[r2SCAN+rVV10] Ba6CoSc2Ta3O18 (10-14) (P-6m2, No. 187), spin polarization neglected: γ_surf = 1.69 J/m^2
[r²SCAN] hafnium monoboride (0001) (R-3m, No. 166): γ_surf = 2.01 J/m^2
[r²SCAN] C40 TaSi2 (P6422), (20-21) surface: γ_surf = 2.32 J/m^2
[r2SCAN+rVV10] CdIn (100) (P4/mmm, No. 123): γ_surf = 0.57 J/m^2
[r²SCAN] MoAl2 (11-20) (P6222, No. 180) (remark: perhaps lowered by a distortion): γ_surf = 1.74 J/m^2
[r²SCAN] Mn2Os3C (10-10) (P-6m2, No. 187): γ_surf = 2.86 J/m^2
[r²SCAN] ordered In0.5Ga0.5As0.5P0.5 (102) (I212121, No. 24): γ_surf = 0.70 J/m^2
[r²SCAN] MgCoIn (112) (P42/mmc, No. 131): γ_surf = 1.11 J/m^2